First-principles data

formula; space group; theory; average distance between Hf and its 12 nearest neighbours [Å]
Ti12Hf3In; Imm2; r²SCAN; 2.984